Simulation summary

## C19H15NO2S [P-1]
HSE results
calculated energy gap: 2.9 eV

## BaTaF7 [P21/c]
HSE results
calculated energy gap: 6.8 eV

## Ti₃TeS₅ [#156]
HSE results
calculated energy gap: 0.0 eV

## BaGd₂Te₄ [#62]
HSE results
calculated energy gap: 1.4 eV

## La₂Cu₃AuGa₄ [#115]
r²SCAN results
calculated energy gap: 0.0 eV

## CsUS₃ [#221]
HSE results
calculated energy gap: 1.5 eV

## YPt4Al3 [R-3m]
r²SCAN results
calculated energy gap: 0.0 eV

## NiP₄ [#14]
HSE results
calculated energy gap: 0.0 eV